Calculated properties

The reaction Ca-O + H2 → Ca-H + H-O of one molecule with one Ca-O bond in amorphous CaMgSi2O6 (at one 2.36 Å bond picked as typical, with the attacked Ca bonded to 6 O, and the leaving O to 1 Si, 1 Mg and 1 Ca at angles of 104° and 129° to the bond) was studied in r2SCAN+rVV10 (remark: a learned potential made the glass), where its zero-point vibrational energy correction for the pre-reactive complex with respect to the separated molecule and glass equals 0.14 eV. Within r2SCAN+rVV10, the reaction B-N + HCl → B-Cl + H-N of one molecule with one B-N bond in a-BN (sp²) (one typical bond, r = 1.44 Å, θ(B–N–B) = 110°/119° to it, nearest neighbors of attacked B: 3 N, of leaving N: 3 B) (remark: the glass is a bond-switching model) is found to have a zero-point vibrational energy correction for the pre-reactive complex with respect to the separated molecule and glass of 0.07 eV and a ΔE_ZPE for the reaction (starting from the free gas and the empty glass) of 0.17 eV. The reaction Si-CH3 + HBr → Si-Br + CH4 of one molecule with one Si-CH3 bond in porous organosilicate glass (SiCOH) with two methyl groups to three Si (modelled as Si27C18O45H54) (at one 1.84 Å bond picked for a low transition state, with the attacked Si bonded to 3 O and 1 C, and the leaving C to 3 H and 1 Si at angles of 111°, 111° and 111° to the bond) was studied in r2SCAN+rVV10 (remark: the glass is a bond-switching model), where its zero-point vibrational energy correction for the pre-reactive complex with respect to the separated molecule and glass equals 0.04 eV, its ZPE of the transition state minus that of the free gas and the empty glass equals 0.09 eV and its ZPE correction to the reaction energy (relative to the free gas and the empty glass, by-product removed to the gas phase) equals 0.08 eV. The reaction As-Se + H2 → As-H + H-Se of one molecule with one As-Se bond in glassy As2Se3 (at one 2.46 Å bond picked as typical, with the attacked As bonded to 3 Se, and the leaving Se to 1 Se and 1 As at an angle of 108° to the bond) was studied in r2SCAN+rVV10 (remark: a learned potential made the glass), where its zero-point vibrational energy correction for the pre-reactive complex with respect to the separated molecule and glass equals 0.11 eV and its ΔE_ZPE for the reaction (starting from the free gas and the empty glass) equals 0.14 eV. The reaction Ge-Se + HF → Ge-F + H-Se of one molecule with one Ge-Se bond in glassy GeSe2 (one typical bond, r = 2.38 Å, θ(Ge–Se–Ge) = 80°, nearest neighbors of attacked Ge: 4 Se, of leaving Se: 2 Ge) was studied in r2SCAN+rVV10 (remark: a learned potential made the glass), where its zero-point vibrational energy correction for the pre-reactive complex with respect to the separated molecule and glass equals 0.04 eV, its ZPE of the transition state minus that of the free gas and the empty glass equals -0.06 eV and its ΔE_ZPE for the reaction (starting from the free gas and the empty glass) equals 0.01 eV.